First-principles data

(111) face of bare gold, ordered monolayer of the phosphonic acid C2H7O3P (R-PO(OH)2 → RPO3H* + ½ H2, R = ethyl), 4.58 molecules per nm², 1 per cell | optB88-vdW on rev-vdW-DF2 geometries (remark: this kind of calculation missed its lab check; such changes were mostly too negative; noisy by about 0.05 eV; without the herringbone reconstruction) | overlayer-induced change in work function ΔW -1.15 eV